First-principles data

* trigonal Ba-La-Pd-Ga compound BaLaPd2Ga2 in P-3m1, substitutional gold on the palladium site, substituted fraction x = 1/8: MS0 (remark: doubtful: it includes the strain energy of another functional's geometry) energy of substitution -0.1 eV